Computed values

CaY2O4 in Fd-3m, cubic was studied in CAM-B3LYP, where its B0 equals 121 GPa.

CaY2TiP4 in P2/m, monoclinic was studied in MACE-MPA-0 (machine-learned potential), where its B0 equals 81 GPa.

Zr2FeSi2 in C2/m, monoclinic was studied in GGA-PBEsol, where its B0 equals 169 GPa.

Within SevenNet-0 (machine-learned potential), Hf2CoSi2 in C2/m, monoclinic is found to have a B0 of 169 GPa.

CaTiH4 in R-3m was studied in HISS, where its B0 equals 88 GPa.

Within MACE-MPA-0 (machine-learned potential), InCuSc2O4 in P-6m2, hexagonal is found to have a B0 of 132 GPa.

In2Ga3P5 in Imm2, orthorhombic was studied in MACE-MPA-0 (machine-learned potential), where its B0 equals 74 GPa.

MgSc3S in Cmcm, orthorhombic was studied in SevenNet-l3i5 (machine-learned potential), where its B0 equals 78 GPa.